DFT results

Q: What does r2SCAN with semicore states give for an O atom (bonded to 3 In and 1 Zn at 2.13 to 2.27 Å) in non-crystalline In–Ga–Zn oxide with [In]:[Ga]:[Zn] = 10:1:1 (defect-free, quenched sample 6) (remark: such values missed their lab check; a learned potential made the glass)?
A: The NQCC C_Q for ¹⁷O is 2.78 MHz.